DFT results

* InGaZnO4 in non-crystalline form, reaction Zn-O + H2O → Zn-OH + H-O of one molecule with one Zn-O bond, at one 1.98 Å bond picked as typical, with the attacked Zn bonded to 4 O, and the leaving O to 3 Zn and 1 In at angles of 86°, 109° and 114° to the bond, in the product: r2SCAN+rVV10 (remark: a learned potential made the glass; other bonds change too; the molecule falls apart with no barrier) interatomic distance from the attacked Zn center to the leaving-group O 2.99 Å, distance from the molecule-derived O to the attacked Zn site 1.97 Å, d(O_molecule–H_transferred) 1.42 Å, O(leaving)–H(transferred) distance 1.03 Å